First-principles data

Ni2In3 [P-3m1] | WC | density of states within about 0.4 eV of the Fermi energy 0.349 states/eV per atom
YCu<sub>3</sub>AsP [P3m1, No. 156], periodic 1/1 multilayer | SCAN | density of states within about 0.4 eV of the Fermi energy 0.091 states/eV per atom
MoFePt<sub>2</sub> [P4/mmm, No. 123] | LDA | density of states within about 0.4 eV of the Fermi energy 0.775 states/eV per atom | spin polarisation near the Fermi level -22.75 % | isotropic shear modulus μ (Hill approximation) 146.9 GPa | VRH-averaged elastic modulus E 374.9 GPa | elastic modulus C<sub>11</sub> 543.6 GPa | elastic modulus C<sub>12</sub> 97.73 GPa
Sr<sub>2</sub>Pt<sub>6</sub>BC [P4mm, No. 99], periodic 1/1 multilayer | GGA-PBEsol | density of states within about 0.4 eV of the Fermi energy 0.282 states/eV per atom | isotropic shear modulus μ (Hill approximation) 53.46 GPa | VRH-averaged elastic modulus E 145.1 GPa | elastic modulus C<sub>11</sub> 221.0 GPa | elastic modulus C<sub>12</sub> 156.6 GPa | elastic modulus C<sub>13</sub> 130.4 GPa
ZrTiNi<sub>2</sub>Pd<sub>2</sub> [Cmmm, No. 65], periodic 1/1 multilayer | r²SCAN | density of states within about 0.4 eV of the Fermi energy 0.716 states/eV per atom
Mo<sub>2</sub>CoNi [I4/mmm, No. 139] | LDA (VWN) | density of states within about 0.4 eV of the Fermi energy 0.968 states/eV per atom | highest spin magnetic moment among all atomic sites 0.000 Bohr magnetons
SrCaIr2 [Pmc21] | r²SCAN | density of states within about 0.4 eV of the Fermi energy 0.501 states/eV per atom
Pd<sub>2</sub>Al [I4/mcm, No. 140] | vdW-DF-C09 | density of states within about 0.4 eV of the Fermi energy 0.366 states/eV per atom
ordered Hf<sub>0.5</sub>Ti<sub>0.5</sub>Te<sub>2</sub> [C2/m, No. 12] | rev-vdW-DF2 | density of states within about 0.4 eV of the Fermi energy 0.453 states/eV per atom
CaNiPdGeSi [Pma2, No. 28], periodic 2/2 multilayer | HSE06 | density of states within about 0.4 eV of the Fermi energy 0.361 states/eV per atom
SrIrRhB<sub>2</sub> [F222, No. 22], periodic 1/1 multilayer | SCAN | density of states within about 0.4 eV of the Fermi energy 0.199 states/eV per atom
ZnInPO [Pmc2<sub>1</sub>, No. 26] | WC | density of states within about 0.4 eV of the Fermi energy 0.104 states/eV per atom
delta-Pd2Al3 [P-3m1] | r²SCAN | density of states within about 0.4 eV of the Fermi energy 0.219 states/eV per atom
IrSnPb [P4/mmm, No. 123], periodic 2/2 multilayer | r²SCAN | density of states within about 0.4 eV of the Fermi energy 0.428 states/eV per atom
RuBC [Pmm2, No. 25], periodic 1/1 multilayer | WC | density of states within about 0.4 eV of the Fermi energy 0.678 states/eV per atom
ordered Hf<sub>0.5</sub>Zr<sub>0.5</sub>Ge [P2<sub>1</sub>/m, No. 11], periodic 4/4 multilayer | HSE06 | density of states within about 0.4 eV of the Fermi energy 0.220 states/eV per atom
LuScNAs [P2<sub>1</sub>/m, No. 11], periodic 2/2 multilayer | r²SCAN | density of states within about 0.4 eV of the Fermi energy 0.180 states/eV per atom
Sr2LiAgIn4Sn2 [Aem2], 2 + 2 superlattice | r2SCAN+SOC | density of states within about 0.4 eV of the Fermi energy 0.221 states/eV per atom
PdNiIn<sub>2</sub>Bi [P3m1, No. 156] | mBEEF | density of states within about 0.4 eV of the Fermi energy 0.472 states/eV per atom
Ti<sub>2</sub>In<sub>2</sub>N [R-3m, No. 166] | LDA | density of states within about 0.4 eV of the Fermi energy 0.549 states/eV per atom
ScInTe2 [R3m] | LDA | density of states within about 0.4 eV of the Fermi energy 0.246 states/eV per atom
Pt<sub>5</sub>Sn [Cmmm, No. 65] | HSE06 | density of states within about 0.4 eV of the Fermi energy 0.604 states/eV per atom
Ti<sub>2</sub>GaZn<sub>3</sub> [R-3m, No. 166] | GGA-PBEsol | density of states within about 0.4 eV of the Fermi energy 0.930 states/eV per atom | highest spin magnetic moment among all atomic sites 0.000 Bohr magnetons
ordered Mo<sub>0.5</sub>W<sub>0.5</sub> [P4/mmm, No. 123], periodic 3/3 multilayer | TPSS | density of states within about 0.4 eV of the Fermi energy 0.577 states/eV per atom